First-principles data

Sn3S2Se4 in #156 (uniaxial strain ε = +0.5% along [0001]) was studied in HSE06+D3(BJ), where its frequency of the lowest Γ-point optical mode (negative values denote imaginary frequencies) equals 24.12 cm^-1. Within PBEsol, Ti4PtPd in #123 is found to have a frequency of the lowest Γ-point optical mode (negative values denote imaginary frequencies) of 92.99 cm^-1. ordered Si0.1Ge0.9 in #119 was studied in PBEsol, where its computed smallest direct gap equals 0.225 eV. Ba2Zn3 in C2/m was studied in optB88-vdW, where its atomic volume equals 30 Å³/atom. HgZnSSe in P3m1 (+3% biaxial strain in the (0001) plane) was studied in optPBE-vdW, where its total energy per atom referenced to zero strain equals 10.62 meV/atom and its average of the two in-plane principal stresses (tension taken as positive) equals 2.219 GPa. CsZnSb in #187 was studied in PBEsol, where its Debye temperature from elastic wave velocities equals 189.4 K. LaPtIn3 in I4mm (-1% biaxial strain in the (001) plane) was studied in PBEsol, where its atomic volume equals 24 Å³/atom. Within PET-OMAD-S (machine-learned potential), monoclinic V6C5 in #12 (remark: without LO-TO splitting) is found to have a highest phonon wavenumber at q = 0 (without LO–TO splitting) of 809 cm^-1. K2ZrBr5I in #107 was studied in r²SCAN (remark: without LO-TO splitting), where its highest phonon wavenumber at q = 0 (without LO–TO splitting) equals 232 cm^-1. Cd3SbBrCl2 in #6 was studied in PBEsol+D3(BJ), where its m_h* (harmonic average over directions) equals 0.189 mₑ. Within MACE-MPA-0 (machine-learned potential), Ti2Mo in #63 (remark: without LO-TO splitting) is found to have a highest phonon wavenumber at q = 0 (without LO–TO splitting) of 220 cm^-1. ordered AlP0.25As0.5Sb0.25 in #160 (uniaxial strain ε = +2% along [0001]) was studied in r²SCAN (remark: without LO-TO splitting), where its highest phonon wavenumber at q = 0 (without LO–TO splitting) equals 420 cm^-1.